1. InGaZnO$_4$ (IGZO) (#10), fluorine-tin pair (F$_{\mathrm{i}}$–Sn$_{\mathrm{Ga}}$), Ga and Zn ordered in rows, charge +1, spin 1/2, about Cs symmetry, nucleus: Zn with 4 O at 1.96 to 1.99 Å, 3.53 Å from the atom with the most spin, mean of 2 alike: hybrid DFT (HSE06) (remark: the isotropic part lacks core polarization) principal ⁶⁷Zn hyperfine value (smallest in size) -7.22 MHz, principal ⁶⁷Zn hyperfine value (middle in size) -8.93 MHz, principal ⁶⁷Zn hyperfine value (largest in size) -10.7 MHz
2. wurtzite ZnO (P63mc), Pt on Zn's site, charge +1, spin 1/2, about Cs symmetry, nucleus: Zn with 4 O at 1.96 to 2.01 Å, 3.05 Å from the atom with the most spin, mean of 2 alike: hybrid DFT (HSE06) (remark: the isotropic part lacks core polarization) principal ⁶⁷Zn hyperfine value (smallest in size) -6.28 MHz, principal ⁶⁷Zn hyperfine value (middle in size) -7.05 MHz, principal ⁶⁷Zn hyperfine value (largest in size) -8.70 MHz